formula, case, functional, remark, result
2H-AlN, -4.5% uniaxial strain along [11-20], PBE+D3(BJ), doubtful: it includes the strain energy of another functional's geometry, energy difference ΔE with respect to the unstrained lattice 17.57 meV atom⁻¹
Bi1 Sb3 Se3 Te3, "two-dimensional crystal, +2.4% biaxial strain in its plane", MACE-MPA-0 (machine-learned potential), -, "energy difference ΔE with respect to the unstrained lattice 6.766 meV atom⁻¹; average in-plane stress σ2D (+ tensile, − compressive) 1.329 N/m"